Calculated properties

Within r²SCAN+rVV10, polar orthorhombic (Pca21) ZrO2 with Si on 3.12% of the cation sites and Sn on 3.12% of the cation sites (stress-free, one quasi-random Zr30SiSnO64 cell, single domain, axis 1 the long one and 3 along the polarization as counted from fluorite) (remark: not checked against measurements) is found to have an elastic constant C11 of 304 GPa, an elastic constant C22 of 361 GPa, an elastic constant C33 of 366 GPa, an elastic constant C23 of 118 GPa, an elastic constant C13 of 85 GPa and an elastic constant C12 of 111 GPa.

Within r²SCAN+rVV10, ZrO2:(Mg,Nb) in the polar Pca2₁ phase, on 6.25% and 12.5% of cation sites respectively (mechanically free, single Zr26Nb4Mg2O64 SQS, monodomain, long axis as 1, polarization as 3, sign of P taken from the fluorite reference) (remark: not checked against measurements) is found to have an elastic constant C11 of 329 GPa, an elastic constant C22 of 367 GPa, an elastic constant C33 of 363 GPa, an elastic constant C23 of 117 GPa, an elastic constant C13 of 89 GPa and an elastic constant C12 of 124 GPa.

Within DFT (PBEsol), polar orthorhombic (Pca21) HfO2 with Ce on 12.5% of the cation sites (ε_biax = -2%, (001) film, one Hf28Ce4O64 SQS, monodomain, axes: 1 long, 3 along P (P = 0 in fluorite)) (remark: not checked against measurements) is found to have an elastic constant C11 of 420 GPa, an elastic constant C22 of 392 GPa, an elastic constant C33 of 414 GPa, an elastic constant C23 of 156 GPa, an elastic constant C13 of 149 GPa and an elastic constant C12 of 190 GPa.

ZrO2:(Ca,W) in the polar Pca2₁ phase, on 3.12% and 3.12% of cation sites respectively (mechanically free, single Zr30CaWO64 SQS, monodomain, long axis as 1, polarization as 3, sign of P taken from the fluorite reference) was studied in r²SCAN+rVV10 (remark: not checked against measurements), where its elastic constant C11 equals 346 GPa, its elastic constant C22 equals 373 GPa, its elastic constant C33 equals 360 GPa, its elastic constant C23 equals 121 GPa, its elastic constant C13 equals 100 GPa and its elastic constant C12 equals 133 GPa.